First-principles data

According to r²SCAN, Nb$_{3}$Ge$_{2}$ (niobium germanide) in P4/mbm has a theoretical band gap of 0.00 eV.
According to r2SCAN0, Ca$_{23}$O$_{32}$RbTaZr$_{3}$ in Amm2 has a net moment of 0.00 μB per atom.
At the r2SCAN+rVV10 level, GaAl$_{2}$As$_{3}$ (gallium aluminum arsenide) in Cc shows a net moment of 0.00 μB per atom.
At the r²SCAN level, Hf$_{9}$N$_{16}$Si$_{8}$ in P-31m shows a shear modulus of 93 GPa and a Young's modulus of 236 GPa.
At the r²SCAN level, NbFeGa2 in Pbam shows a largest atomic moment of 2.52 μB, a magnetisation of 0.00 T, a size of the spin polarisation at Fermi level of 0.00 % and a lead of parallel spins over the best other order of -5.5 meV per magnetic atom.
According to r²SCAN, Heusler Fe$_{2}$SnTi has an energy of formation of -0.12 eV per atom.
At the r2SCAN+rVV10 level, Sc$_{7}$IrBr$_{12}$ (scandium iridium bromide) in R-3 shows an energy of formation of -1.74 eV per atom.
At the r²SCAN level, Cu$_{2}$In$_{3}$ intermetallic in P-3m1 shows a volume of 19.3 Å³ per atom.
At the r²SCAN level, Ta$_{2}$Au$_{6}$Al intermetallic in Fmmm shows a volume of 17.1 Å³ per atom.
According to r²SCAN, Cu2ZrSe3 in C2/m has a shear modulus of 24 GPa and a Young's modulus of 63 GPa.
At the r2SCAN+rVV10 level, the (10-1) surface of CsAgHfTe$_{3}$ (cesium silver hafnium telluride) in P2$_{1}$/m shows an ionization potential of 1.75 eV.
According to HSE06, Ag$_{3}$LuS$_{6}$Sb$_{2}$ in R3 has a theoretical least direct gap of 2.47 eV.
At the PBEsol, from the Fermi surface level, Re5RuAl7 in P4/nmm shows a mean plasma frequency of 1.35 eV.
At the r2SCAN+rVV10, without spin-orbit coupling, at 300 K level, hexagonal La₃CuSnSe₇ in No. 173 shows a density-of-states mass of the electrons of 1.28 mₑ and a density-of-states mass of the holes of 2.11 mₑ.
At the r²SCAN level, LaHf$_{2}$NbN$_{4}$ (lanthanum hafnium niobium nitride) in R-3m shows a net moment of 0.00 μB per atom.
According to r²SCAN, Zr4Fe6CoAl in P-3m1 has a bulk modulus of 131 GPa.